Calculated properties

1. gaseous CrO2(OOH)Cl: ωB97X-D3(BJ) dipole moment μ 2.27 D
2. gaseous WO2(CH3)2: ωB97X-D3(BJ) dipole moment μ 3.90 D